Computed values

Calculations on tetragonal ordered Rb1.5K0.5S [P-4m2] with PET-MAD-S 1.6 (machine-learned potential) yield a lowest q = 0 optical phonon frequency ν_opt (minus sign if imaginary) of 56.55 cm^-1.